W (single atom) / free-standing pristine 1L 1H-MoTe2, adsorbed state, 63-atom supercell of the sheet | HSE06+rVV10 on r²SCAN+rVV10 geometries | HOMO energy relative to the vacuum level on the atom's side -4.74 eV | lowest unoccupied eigenvalue aligned to the electrostatic vacuum potential on the atom's side -3.88 eV